Simulation summary

PET-OMAD-S (machine-learned potential) predicts that hexagonal NbPtCu (P6̄m2, hexagonal) (remark: without LO-TO splitting) has a top zone-centre optical mode of 244 cm-1.
SevenNet-l3i5 (machine-learned potential) predicts that orthorhombic Mg₄Bi₂AsPO₁₂ (Amm2, orthorhombic) (remark: doubtful: the cell and its end members may not have kept one structure) has a Mg₂BiPO₆–Mg₂BiAsO₆ mixing energy (Cmcm endmembers as reference) of 2.772 meV atom⁻¹.